Computed values

methylated a-SiO$_{2}$ (SiOCH model) with 2.8 Si-CH$_{3}$ and 1.4 OH per nm², reaction Ru(cymene)(chd) → Ru(cymene)* + chd (Ru(cymene)(chd) = (1,3-cyclohexadiene)(p-cymene)ruthenium), supercell area 1.45 nm², p$_{gas}$ = 10 Pa by transition-state theory on optB88-vdW//r2SCAN+rVV10 (remark: r2SCAN+rVV10 missed its lab check on sticking probabilities; a higher saddle may lie on the way; a lower path may exist; an upper limit; one patch of a glass that a learned potential made; the slab may have a lower form; with estimated vibrations) → lg(k/s⁻¹) for the reaction starting from the adsorbed state, 250 °C -21.1